First-principles data

Be1 Mg2 Te5 Zn2 (R3m) | r2SCAN+SOC (remark: doubtful: it includes the strain energy of another functional's geometry) | formation enthalpy -0.69 eV/atom